Calculated properties

| crystal | symmetry | theory | computed VBM–CBM gap [eV] | measured |
|---|---|---|---|---|
| wurtzite gallium monoarsenide | - | DFT (PBE) | 0.17 | GaAs (zincblende, F-43m): band gap = 1.4 eV |
| zinc-blende tin monocarbide | F-43m | GW (G₀W₀@PBE) | 1.31 | - |
| YGaAlN3 | P3m1 | GW (G₀W₀@LDA) | 2.70 | - |
| Cu2Ga2S3Se | C2 | DFT (PBEsol) | 0.56 | CuGaS1.5Se0.5 (alloy, I-42d): optical gap = 2.14 eV (temperature not clearly stated, probably 77 K, absorption) |